Benchmark for Hf2Se (P63/mmc)

Lattice constant c
- calculated, r²SCAN: 12.2 Å
- lab: 12.32 Å (anti-2Ha-NbS2 type)

Lattice constant a
- calculated, r²SCAN: 3.444 Å
- lab: 3.44 Å (anti-2Ha-NbS2 type)